First-principles data

Formula, Symmetry, Case, Theory, Remark, Result
(11-20) trigonal Al4CuAg2Ir surface, P3m1, film thickness 8.4 Å, DFT (r2SCAN), "doubtful: the cells may differ in a second way, such as a distortion that only some of them made, so their differences needn't come from the stated change", density of states within about 0.2 eV of the Fermi level 0.317 states/eV per atom
(11-20) hexagonal SnNi surface, P63/mmc, film thickness 13.7 Å, hybrid DFT (HSE06), -, density of states within about 0.2 eV of the Fermi level 0.417 states/eV per atom
TiBi4, C2/c, -, HISS, -, density of states within about 0.2 eV of the Fermi level 0.466 states/eV per atom
Al2Ru3W, -, "(110) film, approx. thickness: 8 Å, orientation: {110} (parent cubic basis), substitution: Ga for outermost Al", HISS, -, density of states within about 0.2 eV of the Fermi level 0.359 states/eV per atom
hexagonal hafnium nitride, P63/mmc, -, hybrid DFT (HSE06), -, density of states within about 0.2 eV of the Fermi level 0.101 states/eV per atom
orthorhombic NiFe2Te2, Ibam, -, BEEF-vdW, -, density of states within about 0.2 eV of the Fermi level 0.964 states/eV per atom; spin polarisation near the Fermi level -21.24 %; largest spin moment on one atom 2.633 μB
orthorhombic Cu3Ag, Imma, -, optPBE-vdW, -, density of states within about 0.2 eV of the Fermi level 0.278 states/eV per atom
hexagonal Al2MgB6, P6/mmm, -, hybrid DFT (HSE06), -, density of states within about 0.2 eV of the Fermi level 0.079 states/eV per atom
(0 1 0) orthorhombic Sc3As2S surface, Immm, film thickness 10.7 Å, r2SCAN+rVV10, doubtful, density of states within about 0.2 eV of the Fermi level 0.251 states/eV per atom
orthorhombic PdSr3Ba2, Immm, -, r2SCAN+SOC, -, density of states within about 0.2 eV of the Fermi level 0.898 states/eV per atom
Au3Cu, -, "(0001) film, about 12 Å thick ({0001} on the underlying hexagonal axes), with Pd for the outermost Au", DFT (r2SCAN), -, density of states within about 0.2 eV of the Fermi level 0.408 states/eV per atom
(1 1 0) cubic FeCo surface, Pm-3m, film thickness 5.9 Å, DFT (r2SCAN), -, density of states within about 0.2 eV of the Fermi level 0.596 states/eV per atom; spin polarisation near the Fermi level -47.70 %; largest spin moment on one atom 3.131 μB; orbital moment of the most magnetic element 0.056 μB
(0 0 1) orthorhombic Bi2LaSb2 surface, Cmcm, film thickness 9.5 Å, DFT (LDA), doubtful, density of states within about 0.2 eV of the Fermi level 0.358 states/eV per atom
AgCu6, Immm, "(100) surface, 6.6 Å film", DFT (LDA), doubtful, density of states within about 0.2 eV of the Fermi level 0.282 states/eV per atom
tetragonal Pd2Pt2Co, I4/mmm, -, DFT (r2SCAN), -, density of states within about 0.2 eV of the Fermi level 0.946 states/eV per atom; spin polarisation near the Fermi level -41.55 %; largest spin moment on one atom 2.262 μB
(1 1 0) tetragonal Mo2TaTi surface, P4mm, film thickness 6.7 Å, hybrid DFT (HSE06), -, density of states within about 0.2 eV of the Fermi level 0.935 states/eV per atom